First-principles data

sodalite-type Sr₄Al₆O₁₂Te by mBJ → conduction-band effective mass 0.47 m_e